PBEsol ΔSCF on r2SCAN+rVV10 geometries gives a C atom (bonded to 3 H and C; one of 6 alike) of intact adsorbed Al(iBu)3 on α-cristobalite SiO2(101) with 4.9 single silanols per nm² (coverage 0.61 per nm²) (remark: its lab check passed, but had no case like this) a core-level C 1s binding energy (from the vacuum level of the adsorbate-free surface, calibrated to one measured line) of 289.53 eV.

r2SCAN ΔSCF on r2SCAN+rVV10 geometries predicts that a C atom (bonded to 2 O and C) of intact adsorbed acetic acid on F-terminated m-HfO$_2$($\bar{1}$11) (18.3 F nm⁻²) (coverage 0.76 × 10¹⁴ cm⁻²) (remark: its lab check passed, but had no case like this; the surface is metastable, as it has a lower form; a bond of the surface opens; less sure, as electrons probably drifted into a level that the hole pulls down) has a core-level C 1s binding energy (from the vacuum level of the adsorbate-free surface, calibrated to one measured line) of 296.37 eV.